crystal, symmetry, case, theory, remark, spin density integrated over the atom's Voronoi cell [electrons]
ordered Hf0.5Zr0.5O2, "Pc, No. 7", "(Al_Zr–Sc_Hf) defect complex, polar orthorhombic phase, Hf and Zr in alternate (001) planes, charge -1, spin 1/2, about C1 symmetry, nucleus: Sc with 7 O at 2.04 to 2.41 Å, part of the defect, 2.41 Å from the atom with the most spin", DD-PBE0 on HSE06 geometries, this charge is never the stable one, -0.005